DFT results

With DD-r2SCAN, we obtain for Mg on Hf's site in monoclinic HfO2 in P21/c (net spin 2 μB at charge +2 and 1 μB at charge +1) (remark: the same atoms are lower as another defect; the host also self-traps holes; from an extrapolated curve; such barriers missed their lab check, and real ones can be far lower) a classical hole trapping barrier from configuration-coordinate potential energy curves, defect charge +1 before capture of 0.07 eV and a Marcus barrier for hole capture in charge state +1 of 0.08 eV.